Calculated properties

Task: estimate the HSEsol result for the (100) surface of TiSiO4 in Cmmm (15.7 Å film).
Answer: calculated electronic band gap 2.4 eV

Task: estimate the HSE06@PBE result for PbCd2S3 (100) in Imm2 (8.4 Å slab).
Answer: calculated electronic band gap 2.5 eV

Q: What does PBE give for PbSiGe2 in P3m1?
A: The calculated electronic band gap is 0.0 eV.

Q: What does HSE06@PBE give for wurtzite CdSe in P6_3mc?
A: The calculated electronic band gap is 1.4 eV.
In the lab, it shows a band gap of 1.74 eV (hexagonal).